DFT results

compound; space group; functional; alloy formation enthalpy from the R-3m parent compounds ScInSe2 and YInSe2 [meV/atom]
YSc2In3Se6; C2/m; r2SCAN+SOC; 5.194